DFT results

r2SCAN+rVV10 predicts that a surface Al atom (bonded to 3 N and F; 1.8 Å below the adsorbate-free surface's top heavy atom) beside intact adsorbed EtSH on AlN(0001), with three F for every four top Al atoms (coverage 1.00 per nm²) (remark: the slab has an unscreened polarization field; a bond of the surface opens) has a distance from Al to its nearest bonded N neighbour of 1.86 angstrom, an Al-N bond length (max) of 1.91 angstrom and a d(Al–F) of 1.92 angstrom.